PBEsol on HSE06 geometries predicts that a pair made of a substitutional hafnium impurity at the aluminum site and the aluminum vacancy in aluminum nitride (charge -1, spin 1/2, about C1 symmetry, nucleus: N with 4 Al at 1.88 to 1.90 Å, 2.89 Å from the atom with the most spin) has an isotropic ¹⁴N hfcc of 2.96 MHz, an axial part b of the ¹⁴N hyperfine interaction (A∥ = a_iso + 2b) of 1.97 MHz, a ¹⁴N nuclear quadrupole coupling constant of -0.06 MHz and a net unpaired spin inside the atomic Voronoi polyhedron of 0.036 electrons.